{"formula": "TiSi2", "sg": "P6222", "case": "C40 structure, in shear on (11-21) along [-12-1-3], other stresses relaxed", "xc": "DFT-r2SCAN", "length of the most stretched Ti–Si bond at 0% shear strain [Å]": 2.697, "length of the most stretched Ti–Si bond at 1.4% shear strain [Å]": 2.708, "length of the most stretched Ti–Si bond at 3.5% shear strain [Å]": 2.727, "length of the most stretched Ti–Si bond at 7% shear strain [Å]": 2.764, "length of the most stretched Ti–Si bond at 10.5% shear strain [Å]": 2.808, "length of the most stretched Ti–Si bond at 14% shear strain [Å]": 2.859}